| Compound | Space group | Functional | Result |
|---|---|---|---|
| CaAlO(BO3) | No. 37 | HSE06 | calculated smallest direct gap 6.59 eV; calculated band-gap energy (incl. SOC) 6.59 eV |
| SrGaCmO4 | No. 107 | HSE06 | calculated smallest direct gap 4.99 eV; calculated band-gap energy (incl. SOC) 4.66 eV |
| AlW2MoO8 | No. 13 | HSE06 | calculated smallest direct gap 1.57 eV |
| NaCoTiSe3 | No. 11 | r2SCAN | calculated smallest direct gap 0.49 eV |
| K2VCl4F2 | No. 12 | HSE06 | calculated smallest direct gap 3.02 eV |
| Cs2VSeS2 | No. 12 | HSE06 | calculated smallest direct gap 2.17 eV; calculated band-gap energy (incl. SOC) 2.04 eV |
| beta-CsPbBr3 | - | HSE06 | calculated smallest direct gap 2.37 eV; calculated band-gap energy (incl. SOC) 1.34 eV; calculated direct band gap with SOC 1.34 eV |
| Ra2ScIrO6 | Fm-3m | HSE06 | calculated smallest direct gap 1.04 eV |